First-principles data

With DFT (PBE), we obtain for the (1 0 0) facet of AgIn (C2/m) (slab thickness = 9.8 Å) (remark: doubtful) a density of states within about 0.2 eV of the Fermi energy of 0.385 states/eV per atom.